Computed values

Task: estimate the r²SCAN result for diffusion of Pb along the fcc Rh Σ5 (310)[001] symmetric tilt GB (remark: this method missed its lab check; may depend on the cell's width).
Answer: migration barrier of the Pb interstitial or interstitialcy (along [1-30]) 1.45 eV